First-principles data

* Bi2Ge2O7 in C2/m: r2SCAN, averaged at 300 K, over all directions average hole effective mass 1.33 m0
* monoclinic Cu2GaAlSe2S2 in #5: r2SCAN, averaged at 300 K, over all directions average hole effective mass 1.04 m0